Calculations on a boron–oxygen defect pair (B_Si–O_i) in 4H-silicon carbide (#186) (4H polytype, charge 0, spin 1/2, on the hexagonal site of Si, about C1 symmetry, nucleus: C with 4 Si at 1.87 to 1.89 Å, 2.83 Å from the atom with the most spin, mean of 2 alike) with PBEsol on HSE06 geometries yield a ¹³C isotropic hyperfine parameter a_iso of 23.6 MHz, an anisotropic ¹³C HFC A_aniso (A∥ = A_iso + 2A_aniso) of 4.95 MHz and a spin density integrated over the atom's Voronoi cell of 0.049 electrons.